First-principles data

optB88-vdW run on GeSi7 in C2/m, neutral Si vacancy (site 1 of 7), 32-atom cell, Ge-rich (remark: doubtful: it includes the strain energy of another functional's geometry) finished: formation energy = 3.17 eV
DFT (PBEsol) run on K2TaNbO6 in Pm, neutral K vacancy, 30-atom cell, from the pure elements finished: formation energy = 4.47 eV
DFT (PBE) run on Li2PdIn in F-43m, cubic, neutral Li_Pd, vs. pure elements, 32 atoms/cell finished: formation energy = 0.99 eV
DFT (PBEsol) run on hP12-WB2 in P63/mmc, neutral B vacancy (site 3 of 3), 48-atom cell, B-rich finished: formation energy = -0.01 eV
r2SCAN meta-GGA run on Zn2Hg2S3Se in Pmm2, orthorhombic, neutral S_Se, vs. pure elements, 32 atoms/cell (remark: doubtful: it includes the strain energy of another functional's geometry) finished: formation energy = -0.04 eV
DFT (PBE) run on Sn2GeSiO8 in I-4, tetragonal, neutral Si_Sn (4-fold site), vs. pure elements, 24 atoms/cell (remark: doubtful: it includes the strain energy of another functional's geometry) finished: formation energy = -1.97 eV
SevenNet-0 (machine-learned potential) run on CdZnSeTe in Cm, monoclinic, neutral V_Se (next to 3 Cd and 1 Zn), vs. pure elements, 24 atoms/cell finished: formation energy = 2.39 eV
MACE-MPA-0 (machine-learned potential) run on CoAgCu2 in Pmm2, orthorhombic, neutral C_i, vs. pure elements, 32 atoms/cell finished: formation energy = 0.68 eV
MACE-MPA-0 (machine-learned potential) run on CdZnTe2 in P-4m2, tetragonal, neutral Zn_Te, vs. pure elements, 32 atoms/cell finished: formation energy = 2.48 eV
r2SCAN meta-GGA run on MgCu2-type CaAl2, neutral Al_Ca, in the aluminum-rich limit, using a cell of 24 atoms finished: formation energy = 0.85 eV
PBE+D3(BJ) run on MgZnCl4 in P2/m, neutral Cl vacancy (next to 1 Mg and 2 Zn), 24-atom cell, from the pure elements finished: formation energy = 4.01 eV
r2SCAN meta-GGA run on Pb3SSe2 in Immm, orthorhombic, neutral S_i, vs. pure elements, 30 atoms/cell (remark: doubtful: it includes the strain energy of another functional's geometry) finished: formation energy = 0.86 eV
RPBE run on Ti2TaVSi4 in Pmm2, orthorhombic, neutral Vac_Ta, vs. pure elements, 32 atoms/cell (remark: doubtful: it includes the strain energy of another functional's geometry) finished: formation energy = 1.41 eV
PET-MAD-S 1.6 (machine-learned potential) run on Sn2PtS4Se2 in P-3m1, neutral S vacancy (next to 3 Pt), 36-atom cell, from the pure elements (remark: doubtful: it includes the strain energy of another functional's geometry) finished: formation energy = 2.54 eV
DFT (PBE) run on LT-TiPtGe, neutral Pt_Ti, vs. pure elements, 24 atoms/cell finished: formation energy = 3.77 eV
DFT (PBEsol) run on spinel cadmium gallium oxide, neutral V_Cd, vs. pure elements, 28 atoms/cell finished: formation energy = 5.48 eV
DFT-LDA run on Al5B2P7 in Cm, neutral P vacancy (next to 2 B), 28-atom cell, from the pure elements (remark: doubtful: it includes the strain energy of another functional's geometry) finished: formation energy = 4.10 eV
r2SCAN+D4 run on Au (gold) in Im-3m, cubic, neutral O_i, vs. pure elements, 32 atoms/cell (remark: doubtful: it includes the strain energy of another functional's geometry) finished: formation energy = 1.13 eV
DFT (PBEsol) run on TiTaNbC3 in P3m1, neutral Ti-on-Nb antisite, 24-atom cell, from the pure elements finished: formation energy = -0.67 eV
DFT (PBEsol) run on TaW6Mo in P2/m, neutral Ta vacancy, 32-atom cell, from the pure elements finished: formation energy = 4.03 eV
DFT (PBEsol) run on HfZrSe4 in I-4m2, tetragonal, neutral Hf_Zr, vs. pure elements, 30 atoms/cell finished: formation energy = 0.09 eV
DFT (PBE) run on alpha-aluminium oxide in R-3c, rhombohedral, neutral V_Al, in the aluminum-rich limit, using a cell of 40 atoms finished: formation energy = 11.62 eV
DFT (PBEsol) run on Rb3As5O9 in P31m, neutral O vacancy (2-fold site), 34-atom cell, from the pure elements finished: formation energy = 3.49 eV
SevenNet-l3i5 (machine-learned potential) run on Na6Cl5Br in C2/m, monoclinic, neutral V_Cl (site 1 of 3), vs. pure elements, 36 atoms/cell finished: formation energy = 2.34 eV